Calculated properties

Calculations on O interstitial near the interface between Al2O3 and Ga-terminated GaAs(001) (1.4 Å into the amorphous Al2O3 from interface 2, the lower cation-terminated (001) face of GaAs against Al2O3, bonded to 1 Al + 1 O at charge 0, bonded to 1 Al + 1 Ga at charge -2) with HISS (remark: one site in one model; shallow levels aren't counted) yield a stable charge state q for EF anywhere in the GaAs band gap of -2 e.